Simulation summary

Task: estimate the r2SCAN-D4//ωB97X-D3(BJ) result for gaseous RuOI⁺ (singlet, cation of: iodooxoruthenium) (remark: a ground state's spin is unsure).
Answer: quintet energy relative to the singlet without ZPE or thermal corrections -0.09 eV